First-principles data

* CsRbHfCl4Br2 (space group I-4m2): DFT-HSE06 (remark: doubtful: the cell and its end members may not have kept one structure) Rb2HfCl4Br2–Cs2HfCl4Br2 mixing energy (I4/mmm endmembers as reference) 1.641 meV/atom